## C10H8Cl2N2S2Sn (C2/c)
r2SCAN+rVV10 results
Cl quadrupolar coupling constant CQ (absolute value): 34.6 MHz
maximum chlorine nuclear quadrupole resonance (NQR) frequency: 17.3 MHz

## AgPuF₆ (P3̄1c)
r2SCAN results
DOS effective mass md* of the conduction band: 37 m₀
effective density of states in the conduction band at 300 K: 5.6e+21 per cm³
separation between the lowest conduction band and the next one of the same spin: 0.00 eV
spin splitting between the conduction band edges: 0.42 eV
hole effective mass mp*: 11 m₀
mdh*: 7.4 m₀

## La₈AsP₃Se₄ (R3̄m)
r2SCAN+rVV10 results
As 4p-band center vs. EF (occupied states): -2.55 eV
number of electrons in occupied 3p states per P atom: 3.8
P 3p-band center vs. EF (occupied states): -2.62 eV
number of electrons in occupied 4p states per Se atom: 4.5
Se 4p-band center vs. EF (occupied states): -4.13 eV

## Y2IrB10 (Pbam)
r2SCAN results
DOS at EF with SOC: 0.15 per eV per atom
cohesive energy per atom with spin-orbit coupling (SOC): 6.48 eV/atom